Compound, Symmetry, Case, Method, Remark, Result
IrCu2Al3 intermetallic, "Cmmm, No. 65", -, DFT (r2SCAN), -, λ 0.311; 300 K electron mean free path 14.94 nm
WRu2Li intermetallic, "Fm-3m, No. 225", -, DFT (PBEsol), -, λ 0.529; 300 K electron mean free path 4.559 nm
lanthanum nickel silicide La2NiSi3, "Pmm2, No. 25", fixed Sr2NiSi3 cell, DFT (r2SCAN), -, λ 0.542; 300 K electron mean free path 3.362 nm
TaMo intermetallic, "C2/m, No. 12", -, DFT (r2SCAN), -, λ 0.312; 300 K electron mean free path 11.67 nm
TaTiGe2Si2, "C2, No. 5", fixed ZrTiGe2Si2 cell, DFT (r2SCAN), -, λ 0.458; 300 K electron mean free path 8.752 nm
LaCuGa intermetallic, "C2/m, No. 12", -, DFT (r2SCAN), -, λ 0.594; 300 K electron mean free path 3.321 nm
yttrium magnesium silicide YMg2Si2, "C2/m, No. 12", -, DFT (PBEsol), -, λ 0.381; 300 K electron mean free path 8.597 nm
CaCdAl4 intermetallic, "F-43m, No. 216", -, DFT (PBEsol), doubtful: two programs disagree under PBEsol, λ 0.750
TiRu intermetallic, "P4/mmm, No. 123", -, DFT (PBEsol), -, λ 0.140; 300 K electron mean free path 34.15 nm
Ca4Cu, Pm-3m, -, DFT (r2SCAN), -, λ 0.165; 300 K electron mean free path 14.97 nm
MoPt intermetallic, "Pmma, No. 51", -, DFT (r2SCAN), -, λ 0.396; 300 K electron mean free path 6.636 nm
HfRuRhIn intermetallic, "F-43m, No. 216", -, DFT (r2SCAN), doubtful, λ 0.042; 300 K electron mean free path 61.54 nm